Calculated properties

With PBE+D4, we obtain for a neutral Al vacancy (site 1 of 3) in Na3LiAl4O8 [C2] (32-atom cell) a total spin magnetic moment of the cell of 3 μ_B and a maximum local spin moment of 0.549 μ_B.
Calculations on tetragonal Ga$_{2}$AlPAs$_{2}$ [I$\bar{4}$m2, no. 119] with GGA-PBEsol yield a cell length a of 3.954 Å and a cell parameter along the c axis of 16.78 Å.
With GGA-PBEsol, we obtain for hexagonal close-packed Zr(11$\bar{2}$0) surface (d$_{slab}$ = 11.1 Å) a γ$_{surf}$ of 1.8 J/m². Measurements on Zr (α (hcp), P63/mmc) find a mean surface energy of 1.9 J/m².
Calculations on NiAs-type AlAs(11$\bar{2}$0) surface (d$_{slab}$ = 9.4 Å) with SCAN (remark: doubtful: it includes the strain energy of another functional's geometry) yield a γ$_{surf}$ of 0.8 J/m².
With PET-MAD-S 1.6 (machine-learned potential), we obtain for monoclinic PdPt$_{3}$GeSi$_{3}$ [Pm, no. 6] a G$_{H}$ of 56.63 GPa, a VRH Young's modulus of 151.7 GPa, an ω$_{max}$(Γ) of the simulation cell of 378.8 1/cm, a ΔE$_{mix}$ vs. Pm Pt$_{4}$GeSi$_{3}$ and Pm Pd$_{4}$GeSi$_{3}$ of -17.05 meV/atom, a ν$_{VRH}$ of 0.339 and a polycrystalline longitudinal sound velocity of 4.507 km s⁻¹.
Calculations on monoclinic ZrO$_{2}$(001) surface [P2$_{1}$/c, no. 14] (d$_{slab}$ = 10.6 Å) with SevenNet-0 (machine-learned potential) (remark: doubtful: the cells may differ in a second way, such as a distortion that only some of them made, so their differences needn't come from the stated change) yield a γ$_{surf}$ of 1.3 J/m². Experiment gives ZrO2 (monoclinic, P21/c) a mean surface energy of 1.9 J/m² (surface enthalpy, derived from experimental data).
Calculations on rhombohedral BeNi [R$\bar{3}$m, no. 166] with GGA-PBEsol yield a cell volume per atom of 9 Å³ per atom.
Calculations on ZnSiSb2 [R3m] with GGA-PBE yield a DOS near E$_{F}$ (about ±0.2 eV) of 0.225 states/eV per atom and a Fermi velocity averaged over the Fermi surface of 4.489 10⁵ m/s.